First-principles data

Formula  Symmetry  System  Theory  Electron work function [eV]
CrCo(001) slab  Pmma  d$_{slab}$ = 8.6 Å  r2SCAN  4.26